Calculated properties

gaseous ReOF3⁻, doublet, anion of: trifluorooxorhenium by ωB97X-D3(BJ) => minimum Hirshfeld spin population on any F atom 0.00, highest fluorine atomic spin population (Hirshfeld) 0.08